Calculations on Nb on C's site in Si2CN4 in Aea2 with DFT-HSE06 yield a nearest-neighbour Nb–N distance, charge state +2 of 1.75 Å, a Nb displacement from the ideal lattice site, charge state +2 of 1.99 Å, a nearest-neighbour Nb–N distance, charge state +1 of 1.77 Å, a Nb displacement from the ideal lattice site, charge state +1 of 1.19 Å, a nearest-neighbour Nb–N distance, charge state -1 of 1.83 Å and a Nb displacement from the ideal lattice site, charge state -1 of 1.22 Å.